DFT results

Compound, Space group, Method, Remark, RhAl–CuAl mixing energy (Pm-3m endmembers as reference) [meV/atom]
CuRhAl2 intermetallic, "P4/mmm, no. 123", r2SCAN-L, doubtful: the cell and its end members may not have kept one structure, -24.96
CuRh3Al4, Im-3m, r2SCAN-L, doubtful: the cell and its end members may not have kept one structure, 3.696